Simulation summary

Crystal & Space group & System & Method & Result \\
\hline
Ce$_{2}$H$_{4}$Se & R$\bar{3}$m & - & r2SCAN & effective mass of electrons in the (001) plane 9.4 m_0; electron m* (∥ c) 5.2 m_0 \\
Au2SiSb & R-3m & 197Au Mössbauer spectrum & r2SCAN & gold quadrupole splitting Δ 0.05 mm/s; electric field gradient V$_{zz}$ at Au 0.52 ×10²¹ V/m²; asymmetry parameter of the electric field gradient at Au 0.00 \\
LaAs$_{2}$ (lanthanum diarsenide) & P2$_{1}$/c & C atom occupying an As lattice site (CAs), site 4e at 0.28 0.62 0.45 & HSE06 & (+/0) donor level above the valence band 0.15 eV; (+/0) donor level below the conduction band 0.25 eV; (0/-) acceptor level above the valence band 0.25 eV; (0/-) acceptor level below the conduction band 0.15 eV \\
C$_{26}$H$_{46}$Si$_{2}$ & P$\bar{1}$ & - & r2SCAN+rVV10 & mean atoms-in-molecules (AIM) charge on H -0.01 e \\